cubic RuNiSi [No. 216] | DFT (PBEsol) | mean atomic volume 13.5 Å³ per atom
orthorhombic CoPt2Ni [No. 47], biaxially strained by -3% in the (001) plane | AM05 | magnetic moment 0.73 μB/atom
orthorhombic Pb3HfTi2O9 [No. 65] | DFT-LDA | hole conductivity effective mass (directional harmonic mean) 0.433 m0
orthorhombic MnCoPt2 [No. 47] | PET-OMat-S (machine-learned potential) | bulk modulus B_0 153 GPa